RPBE ΔSCF on r2SCAN+rVV10 geometries gives a surface Co atom (bonded to 9 Co, and to Ta of the adsorbate; 0.1 Å below the adsorbate-free surface's top heavy atom) beside intact adsorbed TaCl5 on bare Co(0001) slab (coverage 1.19 per nm²) (remark: its lab check passed, but had no case like this; its calibration, in a metal, may not carry over; about the mean of a spin-split line) a core-level Co 2p3/2 binding energy (from the Fermi level, calibrated to one measured line) of 778.31 eV.